Q: What does GGA-PBEsol give for Hf₀.₅Zr₀.₅O₂ (polar orthorhombic, No. 29) doped with Ba and W on 6.25% and 6.25% of the cation sites respectively (zero pressure, one Hf₁₄Zr₁₄Ba₂W₂O₆₄ SQS) (remark: not checked against measurements)?
A: The lattice parameter a is 5.275 Å, the lattice constant b is 5.092 Å and the lattice constant c is 5.113 Å.

Q: What does DFT-LDA give for layered hexagonal (held flat) AlN with Zn on 16.7% of the cation sites and Ge on 16.7% of the cation sites (stress-free, one quasi-random Al32Zn8Ge8N48 cell) (remark: not checked against measurements)?
A: The lattice parameter a is 3.286 Å and the lattice constant c is 4.272 Å.

Q: What does r2SCAN+rVV10 give for polar orthorhombic (Pca21) ZrO2 with Mg on 3.12% of the cation sites, compensating vacancies on 1.56% of the O sites and uncompensated vacancies on 1.56% of the O sites (stress-free, one quasi-random Zr31MgO62 cell) (remark: not checked against measurements)?
A: The lattice parameter a is 5.256 Å, the lattice constant b is 5.056 Å and the lattice constant c is 5.087 Å.

Task: estimate the r2SCAN+rVV10 result for perovskite-phase BaZrO₃ with Zn occupying 1 of the Ba sites in 8 formula units (stress-free, space group P1, pseudocubic axes a ≤ b ≤ c) (remark: not checked against measurements).
Answer: lattice parameter a 4.160 Å, lattice parameter b 4.186 Å, lattice parameter c 4.194 Å, cell volume divided by the number of formula units 73.03 Å3, average cation–anion–cation bond angle between linked octahedra 166.5 degrees and max. cell-angle deviation from 90° 0.6 degrees

Task: estimate the r²SCAN result for wurtzite-structure ZnO containing 25 at.% sodium and 25 at.% indium relative to total cations (zero pressure, one Zn₂₄Na₁₂In₁₂O₄₈ SQS) (remark: not checked against measurements).
Answer: lattice parameter a 3.440 Å and lattice constant c 5.184 Å

Task: estimate the r²SCAN result for Gd-doped polar orthorhombic Hf₀.₇₅Zr₀.₂₅O₂ (Pca2₁) with Gd on 12.5% of cation sites and charge-compensating vacancies on 3.12% of O sites (zero pressure, one Hf₂₁Zr₇Gd₄O₆₂ SQS) (remark: not checked against measurements).
Answer: lattice parameter a 5.281 Å, lattice constant b 5.087 Å and lattice constant c 5.141 Å

Q: What does r²SCAN give for YCoGe₂ in No. 63?
A: The lattice parameter a is 4.1337 Å, the lattice parameter b is 16.4335 Å and the lattice parameter c is 4.1242 Å.

Q: What does GGA-PBEsol give for the layered Ruddlesden-Popper perovskite Ba₄Zr₃O₁₀ ((001) film, -2% biaxial, Cmce, axes from the ideal Ruddlesden-Popper cell, labelled a ≤ b) (remark: not checked against measurements; the Ruddlesden-Popper cell can't hold tilts that may lower it)?
A: The lattice parameter a is 4.099 Å, the lattice parameter b is 4.099 Å, the lattice parameter c is 30.527 Å, the cell volume divided by the number of formula units is 256.42 Å3 and the average cation–anion–cation bond angle between linked octahedra is 169.4 degrees.

Q: What does GGA-PBEsol give for Zr-doped layered hexagonal Al₀.₇₅Sc₀.₂₅N with charge-compensating cation vacancies (Zr on 6.25%, vacancies on 2.08% of cation sites), layers held flat (wz (0001) in-plane lattice, ε∥ = -3%, 1 SQS, Al₃₂Sc₁₂Zr₃N₄₈) (remark: not checked against measurements)?
A: The lattice parameter a is 3.185 Å and the lattice constant c is 4.650 Å.

Task: estimate the r2SCAN+rVV10 result for layered hexagonal GaN alloyed with Sr and Hf (8.33% and 8.33% of the cation sublattice, respectively), flat layers imposed (zero pressure, one Ga₄₀Sr₄Hf₄N₄₈ SQS) (remark: not checked against measurements).
Answer: lattice parameter a 3.417 Å and lattice constant c 4.738 Å

Task: estimate the DFT-LDA result for aluminum-doped rocksalt Zn₀.₆₇Mg₀.₃₃O, dopant site fraction 12.5%, compensating cation-vacancy site fraction 6.25% (zero pressure, one Zn₂₃Mg₁₆Al₆O₄₈ SQS) (remark: not checked against measurements).
Answer: lattice parameter a 4.161 Å

Task: estimate the DFT-LDA result for the perovskite polymorph of KTaO₃ ((111) film, ε∥ = +2% (biaxial), Cm, pc axes a ≤ b ≤ c) (remark: not checked against measurements).
Answer: lattice parameter a 3.989 Å, lattice parameter b 3.989 Å, lattice parameter c 3.989 Å, cell volume divided by the number of formula units 63.41 Å3, average cation–anion–cation bond angle between linked octahedra 179.3 degrees and max. cell-angle deviation from 90° 1.4 degrees